crystal & symmetry & case & theory & remark & surface energy [J/m²] \\
\hline
SbTe$_5$(111) surface & No. 10 & - & r2SCAN+rVV10 & - & 0.30 \\
half-Heusler YPtSb(100) surface & - & - & r2SCAN+rVV10 & may be polar & 1.49 \\
Sr$_8$O$_7$(O$_2$) & No. 15 & (100) surface plane & r2SCAN & - & 1.65 \\
BaSrSn(101) surface & No. 62 & - & PBEsol & - & 0.56 \\
AuCd16Ge8Si8P31 & P1 & (101) surface & r2SCAN & - & 0.75 \\
Mn(H$_2$PO$_4$)$_2$(101) surface & No. 15 & - & r2SCAN+U+rVV10 & - & 0.25 \\
AcRhSi$_3$(001) surface & No. 12 & another termination & r2SCAN & - & 1.21 \\
La3AgSb2Te2 & Cc & (021) surface & r2SCAN+rVV10 & - & 0.83 \\
Mg$_2$PtSi(0001) surface & No. 194 & - & r2SCAN & - & 0.90 \\
Li$_{12}$Mg$_3$Hf$_2$Zr$_7$N$_{18}$(010) surface & No. 8 & - & r2SCAN & - & 1.67 \\
LiScNiGe(210) surface & No. 216 & spin-paired calculation & r2SCAN+rVV10 & - & 1.64 \\
Ba$_6$CuSb$_2$(0001) surface & No. 189 & - & r2SCAN & - & 0.38 \\